DFT results

HfF4(100), reaction Hf(NH2)4* → Hf vacancy + Hf(NH2)4(g) at a top Hf atom (originally bonded to 6 F), simulation cell with a 1.52 nm² cross-section parallel to the surface
functional: ωB97M-V//r2SCAN+rVV10
remark: not checked against measurements
desorption energy (E_des) of the etch product: 4.93 eV